Simulation summary

a-InGaZnO4 at a low density of 5.53 g/cm³, Zn atom (bonded to 3 O; to 4 O without the defect; 3.08 Å from the defect) at interstitial H (charge +1; as a hydroxyl; nearest metals Ga at 2.5 Å, In at 2.7 Å, In at 2.7 Å, In at 2.8 Å and Zn at 3.1 Å) by LAK on r²SCAN geometries (remark: such values missed their lab check; a learned potential made the glass) -> ⁶⁷Zn quadrupole coupling constant (C_Q) 50.1 MHz